DFT results

| Crystal | Symmetry | Method | Result |
|---|---|---|---|
| Ga$_{2}$Ti$_{5}$C$_{3}$ | R$\bar{3}$m | r2SCAN | V$_{zz}$ at the Ga nucleus -15.5 ×10²¹ V/m²; η$_{Q}$(Ga) 0.00; modulus of the gallium nuclear quadrupole coupling e²Qq/h 64.2 MHz; highest ν$_{NQR}$(Ga) 32.1 MHz |
| C$_{7}$H$_{15}$ClN$_{2}$O$_{4}$ | P1 | r2SCAN+rVV10 shifted to the HSE06 gap | zero-frequency electronic refractive index 1.60; clamped-ion dielectric permittivity ε(∞) 2.57; RI at 589 nm 1.62; birefringence in the long-wavelength limit 0.007; birefringence value (Δn) at λ = 589 nm 0.007; Abbe number V$_{d}$ 76 |
| Mo$_{4}$WNb | Cmmm | r2SCAN | spectral width of the indefinite-permittivity range 0.00 eV; average imaginary part of the interband relative permittivity (800–2500 nm) 28 |
| LaCoC | P21/c | r2SCAN | theoretical band gap 0.00 eV |